DFT results

We ran HSE06+rVV10 on r²SCAN+rVV10 geometries on a lone manganese (Mn) atom on free-standing pristine graphene, lattice stretched 4% in both in-plane directions (remark: the same calculation in r2SCAN+rVV10 missed its lab check; may not be converged) and found that its E$_{sheet}$ + E$_{free}$ atom − E$_{sheet}$+atom at the most stable site is 0.38 eV and its transition-state energy relative to the isolated atom, for passage through the sheet is 5.58 eV.
When Mo$_2$NiB$_2$ (molybdenum nickel boride) (space group Immm) (r2SCAN structure, axes a < b < c) is calculated with DFT (PBEsol), the ballistic-limit conductance per cross-sectional area, current crossing the (111) plane is 0.448 ×10¹⁵ S/m².
We ran LDA on r²SCAN+rVV10 geometries on a free-standing (-111) film of 6 cation layers cut from monoclinic (P21/c) HfO2 (bare, doped with 1 N for O and 1 F for O per 44 Å² cell, dopants in the second cation layer) (remark: not checked against measurements) and found that its solution energy (taking up HF and NH3 and giving off H2O) is 1.546 eV per N and its E$_{vac}$ offset change vs. undoped film (dopant-side face − far face) is 0.08 eV.
When the PH adsorbate on a Ni/Si-terminated NiSi(010) slab (bulk axes b < a < c) is calculated with RPBE//rev-vdW-DF2 (remark: the same calculation in rev-vdW-DF2 missed its lab check), the E$_f$ (vs. PH$_3$(g), H$_2$(g)) is -0.99 eV.